DFT results

We ran r2SCAN+rVV10 on the etch step (*Si)2(*SiCl)SiCl + HCl(g) → (*Si)(*SiCl)SiCl2 + *SiH (HCl breaking the Si-Si back bond; biaxially strained by -2%) on Cl-terminated Si(100)-(2×1) (one Cl per dimer atom) (1.14 nm² cell) and found that its zero-point energy correction to the barrier relative to the adsorbed reactant is -0.05 eV, its ΔE$_{ZPE}$ of the transition state vs. separated reactants is -0.03 eV, its change in zero-point energy upon adsorption, before reaction is 0.02 eV and its ΔZPE of reaction, from isolated reactants to product is 0.06 eV. We ran HSE06 on r2SCAN geometries on the 12 Ga atoms in amorphous In-Ga-Zn oxide (In:Ga:Zn = 4:1:1) (defect-free, quenched sample 3) (remark: such values missed their lab check; a learned potential made the glass) and found that its absolute gallium-71 quadrupolar coupling C_Q averaged over all gallium atoms is 14.1 MHz, its mean gallium-71 quadrupolar coupling magnitude C_Q for the 7 atoms with 4 oxygen nearest neighbours is 16.4 MHz and its mean gallium-71 quadrupolar coupling magnitude C_Q for the 4 atoms with 5 oxygen nearest neighbours is 11.6 MHz. We ran r2SCAN+rVV10 on an isolated slab with 6 metal-atom layers built from bulk P21/c ZrO$_{2}$ in the (100) orientation (with 2 HCl taken up on each face per 28 Å² cell) (remark: not checked against measurements) and found that its diagonal component of the surface stress tensor along the 5.23 Å cell edge (tension positive) is -2.57 N/m, its surface stress f$_{⊥}$ (perpendicular to the 5.23 Å cell edge, positive for tension) is 0.84 N/m and its absolute shear surface stress along the 5.23 Å lattice vector is 0.00 N/m. We ran LDA on monoclinic Hf$_{0.5}$Zr$_{0.5}$O$_{2}$ (P21/c) alloyed with Ti at 3.12% of the metal sites (stress-free, one quasi-random Zr16Hf15TiO64 cell) (remark: not checked against measurements) and found that its shortest pseudocubic lattice parameter is 5.057 Å, its b$_{pc}$ (a$_{pc}$ ≤ b$_{pc}$ ≤ c$_{pc}$) is 5.154 Å and its longest pseudocubic lattice parameter is 5.221 Å. When the gas-phase reaction S(OtBu)2 → S(OtBu) + OtBu is calculated with PBE0-D3(BJ) (remark: not checked against measurements), the ΔH$_{diss}$(298 K) of the bond is 255.7 kJ mol⁻¹ and the ΔS(298 K, 1 bar) for the reaction is 202 J/(mol K). When a freestanding 0.78-nm-thick (100)-oriented thin film of platinum (space group Fm$\bar{3}$m, #225) (4 atomic layers, 300 K, current along [011]) is calculated with PBEsol + non-self-consistent spin-orbit coupling (remark: not checked against measurements), the width-normalised Sharvin conductance G$_{Sh}$/W is 12.0 G₀/nm, the conductance per unit cross-section in the ballistic limit is 1.19 ×10¹⁵ S/m², the area-normalized ballistic conductance relative to bulk is 0.674 and the bulk-normalized conductivity (CRTA, same τ as bulk) is 0.460. We ran scalar-relativistic r2SCAN on an isolated Se⁰–Cd⁰ atom pair (lowest electronic state found, head-on collision, by centre-of-mass energy) (remark: not checked against measurements) and found that its r$_{min}$ at 1000 eV is 0.653 Å and its r$_{min}$ at 3000 eV is 0.4657 Å. When the reaction SiHCl3 → SiCl3* + H* on dried amorphous SiO2, with strained, exposed Si and 1.4 free OH per nm² (1.45 nm² cell) is calculated with r2SCAN+rVV10 (remark: this method missed its lab check on barriers; one patch of a glass that a learned potential made; the slab has a lower form), the E$_{a}$ from the adsorbed state is 0.66 eV and the transition-state energy relative to the separated reactants is 0.09 eV. We ran HSE06 ΔSCF on an O atom (bonded to 3 Al at 1.83 to 1.92 Å and 1 Hf at 2.38 Å; 0.8 Å into the amorphous Al2O3 from the interface) in a stack of o-HfO$_{2}$(100) on a-Al$_{2}$O$_{3}$ (remark: atoms' shifts narrowly missed their lab check; one small model of the interface; the band offset between the layers probably has the wrong sign) and found that its shift in oxygen 1s binding energy from the average for atoms inside the orthorhombic-phase HfO$_{2}$ is 0.84 eV. When Be$_{2}$CaGe$_{2}$ (space group P4/nmm, #129) (r2SCAN structure) is calculated with PBEsol, the ballistic conductance per unit area across the (001) plane is 0.117 ×10¹⁵ S/m², the ballistic conductance per unit area across the (100) plane is 0.473 ×10¹⁵ S/m², the ballistic conductance per unit area across the (110) plane is 0.423 ×10¹⁵ S/m², the ballistic conductance per unit area across the (101) plane is 0.440 ×10¹⁵ S/m² and the ballistic conductance per unit area across the (111) plane is 0.409 ×10¹⁵ S/m². We ran DD-RSH-CAM + a hydrogenic model with r2SCAN's band mass on Er on Sn's site in alpha-SnO (space group P4/nmm) (remark: an unsure finite-size correction; the host's gap may be too wide; this method missed its lab check; 4f levels left out) and found that its (0/+1) CTL above the VBM is 0.49 eV and its (0/+1) CTL below the CBM is 0.01 eV. We ran HSE06 on Ni$_{2}$W$_{3}$N (space group P4$_{1}$32, #213) (r2SCAN structure) and found that its ballistic conductance per unit area across the (001) plane is 0.193 ×10¹⁵ S/m², its ballistic conductance per unit area across the (110) plane is 0.181 ×10¹⁵ S/m² and its ballistic conductance per unit area across the (111) plane is 0.183 ×10¹⁵ S/m².